Calculated properties

cubic Fr2WF6 (No. 225); MS2; density of states within about 0.4 eV of the Fermi level: 0.935 states/eV per atom